First-principles data

Ru1 Sn4 Sr1 (I4/mcm) / r²SCAN / mean atomic volume 27 Å^3/atom
Co3 Fe1 Nb1 Te4 (Cm) / r²SCAN / bulk modulus B_0 58 GPa
Fr2 O2 Pb1 (P-1), fluorine dopant on an oxygen site (F_O) / the study of a defect (r²SCAN, against HSE06's band edges, with one trapped carrier's self-interaction removed) / defect formation energy (DFE) with E_F at the center of the band gap, under defect-favoring growth conditions 0.29 eV
Ba2 Ir1 K1 O6 (P21/c) / r²SCAN / mean atomic volume 16 Å^3/atom
As1 Pt3 Te5 (P31m), (0001)-oriented surface / r²SCAN / non-dissociative H2S adsorption energy with the r2SCAN functional -0.10 eV
Cd1 Lu2 Se4 (Imma), (121)-oriented surface / r²SCAN+rVV10 / surface energy 0.7 J m⁻²
As1 Ir1 Pd2 Te2 (Pnma) / r²SCAN / mean atomic volume 20 Å^3/atom
Au2 O4 Zn1 (I41/amd) / HSE06+D3 / theoretical VBM–CBM gap 2.6 eV
Cd30 Ra1 S30 Se1 (R-3) / r²SCANh / mean atomic volume 21 Å^3/atom
N1 Sc1 Ta2 (I4/mmm) / r²SCAN / E_form -1.0 eV per atom
Mg1 Nb2 O4 (Pnnm) / HSE / theoretical smallest direct band-gap energy E_g,dir 2.24 eV / theoretical E_g^SOC 2.16 eV
Ag1 Cu2 O4 (C2/m) / r²SCAN / mean atomic volume 12 Å^3/atom
Cd3 In1 Mg8 Te12 (P1) / HSEsol / theoretical VBM–CBM gap 0.0 eV
Cs1 Sc1 Te2 (P63/mmc) / r²SCAN+rVV10 / bulk modulus B_0 34 GPa
Hf2 O9 V2 (Cmce), (100)-oriented surface / r²SCAN / surface energy 0.5 J m⁻²
Pd1 S1 Si1 (Pca21), interstitial hydrogen (H_i) / the study of a defect (r²SCAN+rVV10, against HSE06's band edges) / defect formation energy (DFE) with E_F at the center of the band gap, under defect-favoring growth conditions 1.23 eV